Q: What does HSE06 give for M-niobium pentoxide [I4/mmm, tetragonal]?
A: The computed E_g^dir is 3.29 eV and the computed band-gap energy (incl. SOC) is 2.86 eV.
Measurements on Nb2O5 (U3O8 type) find a band gap of 3.3 eV. Measurements on Nb2O5 (orthorhombic, Pbam) find a band gap of 3.5 eV.

Task: estimate the r2SCAN result for monoclinic OsK5O6 [C2/m, monoclinic].
Answer: computed E_g^dir 0.27 eV and computed band-gap energy (incl. SOC) 0.24 eV

Q: What does HSE06 give for rhombohedral Pu3RbCs2F12 [R-3m, rhombohedral]?
A: The computed E_g^dir is 3.11 eV.

Q: What does HSE06 give for orthorhombic vanadium dioxide [Pbca, orthorhombic]?
A: The computed E_g^dir is 1.86 eV.

Task: estimate the HSE06 result for TlMgTeI [P3m1].
Answer: computed E_g^dir 2.78 eV, computed band-gap energy (incl. SOC) 2.01 eV and computed SOC-corrected minimum direct gap 2.53 eV

Task: estimate the GW (G₀W₀@r2SCAN) result for alpha-Ga2O3 [R-3c].
Answer: computed E_g^dir 5.49 eV, quasiparticle weight at the valence band maximum 0.79, spectral weight of the quasiparticle peak at the CBM 0.85, computed band-gap energy (incl. SOC) 5.22 eV and computed SOC-corrected minimum direct gap 5.49 eV
Experiment gives it a smallest direct gap of 5.3 eV (α (corundum)) and a band gap of 5.1 eV (α, corundum).

Task: estimate the r2SCAN+U result for Sm2NiMnO6 [P21/c] (remark: 4f levels left out).
Answer: computed E_g^dir 2.34 eV

Task: estimate the HSE06 result for monoclinic C14H12BrClN2O4 [P2_1, monoclinic].
Answer: computed E_g^dir 3.86 eV and computed band-gap energy (incl. SOC) 3.84 eV

Task: estimate the HSE06 result for cubic Mn15O20Br6 [Fm-3m, cubic].
Answer: computed E_g^dir 1.45 eV

Task: estimate the HSE06 result for trigonal MgBiAtO6 [P312, trigonal].
Answer: computed E_g^dir 1.21 eV, computed band-gap energy (incl. SOC) 0.94 eV and computed SOC-corrected minimum direct gap 0.99 eV

Q: What does r2SCAN+rVV10 give for cubic Sr3SbI3 [Pm-3m, cubic]?
A: The computed E_g^dir is 1.56 eV and the computed band-gap energy (incl. SOC) is 1.39 eV.

Q: What does r2SCAN+rVV10 give for monoclinic AgCuRb4As2 [C2/m, monoclinic]?
A: The computed E_g^dir is 1.39 eV.

Task: estimate the HSE06 result for NiMnIn2O6 [P21/c].
Answer: computed E_g^dir 2.90 eV

Task: estimate the HSE06 result for triclinic MnPO3F·2H2O [P-1, triclinic].
Answer: computed E_g^dir 5.38 eV

Q: What does r2SCAN+rVV10 give for monoclinic Hg2CsCl5 [P2_1/m, monoclinic]?
A: The computed E_g^dir is 2.98 eV and the computed band-gap energy (incl. SOC) is 2.81 eV.

Task: estimate the r2SCAN result for CaPd(CO3)2 [R-3].
Answer: computed E_g^dir 1.83 eV

Q: What does HSE06 give for monoclinic Ag3CeF7 [Cm, monoclinic]?
A: The computed E_g^dir is 2.43 eV, the computed band-gap energy (incl. SOC) is 2.21 eV and the computed SOC-corrected minimum direct gap is 2.21 eV.

Q: What does HSE06 give for rhombohedral V2TiAlO6 [R3, rhombohedral]?
A: The computed E_g^dir is 1.40 eV.

Task: estimate the HSE06 result for tetragonal Cu2AgLiBr4 [I-42m, tetragonal].
Answer: computed E_g^dir 2.73 eV and computed band-gap energy (incl. SOC) 2.71 eV

Q: What does HSE06 give for triclinic TcAg2Br4F2 [P-1, triclinic]?
A: The computed E_g^dir is 2.36 eV.

Q: What does r2SCAN give for cubic TiNpK2O6 [Fm-3m, cubic]?
A: The computed E_g^dir is 1.91 eV and the computed band-gap energy (incl. SOC) is 1.71 eV.

Task: estimate the HSE06 result for monoclinic NH4OCl [P2_1/c, monoclinic].
Answer: computed E_g^dir 7.27 eV and computed band-gap energy (incl. SOC) 7.13 eV

Q: What does HSE06 give for trigonal CoBiNaF6 [P-31c, trigonal]?
A: The computed E_g^dir is 4.99 eV and the computed band-gap energy (incl. SOC) is 4.44 eV.

Task: estimate the HSE06 result for ThOs4As12 [Im-3].
Answer: computed E_g^dir 1.13 eV, computed band-gap energy (incl. SOC) 0.64 eV and computed SOC-corrected minimum direct gap 0.87 eV

Q: What does HSE06 give for monoclinic C12H9N2O5PV [P2_1/m, monoclinic]?
A: The computed E_g^dir is 2.95 eV.

Q: What does HSE06 give for triclinic C8H8EuNO9 [P-1, triclinic]?
A: The computed E_g^dir is 2.71 eV.

Task: estimate the r2SCAN+U result for FeTi3V2(PO4)6 [R3].
Answer: computed E_g^dir 0.67 eV

Q: What does r2SCAN give for Ba2SrGe12O27 [C2]?
A: The computed E_g^dir is 4.04 eV.

Q: What does HSE06 give for trigonal ZnYKBr6 [P-31c, trigonal]?
A: The computed E_g^dir is 4.76 eV, the computed band-gap energy (incl. SOC) is 4.60 eV and the computed SOC-corrected minimum direct gap is 4.60 eV.

Task: estimate the HSE06 result for Ag2ZnF5 [Cc].
Answer: computed E_g^dir 0.82 eV

Q: What does HSE06 give for trigonal Ta4Ca5O15 [P-3c1, trigonal]?
A: The computed E_g^dir is 4.93 eV, the computed band-gap energy (incl. SOC) is 4.81 eV and the computed SOC-corrected minimum direct gap is 4.81 eV.

Task: estimate the GW (G₀W₀@r2SCAN) result for fergusonite yttrium niobate [C2/c, monoclinic].
Answer: computed E_g^dir 5.89 eV, quasiparticle weight at the valence band maximum 0.77, spectral weight of the quasiparticle peak at the CBM 0.81, computed band-gap energy (incl. SOC) 5.76 eV and computed SOC-corrected minimum direct gap 5.89 eV
Experiment gives YNbO4 (C2/c) an optical gap of 4.3 eV (luminescence excitation spectrum) and an optical gap of 4.1 eV (absorbance spectrum).